Q: What does RPBE give for diffusion of the interstitial H along the Σ3 (111)[1-10] symmetric tilt grain boundary in CsCl-type IrAl (remark: not checked against measurements)?
A: The segregation energy relative to the same defect in bulk IrAl (negative = favourable) is -1.42 eV.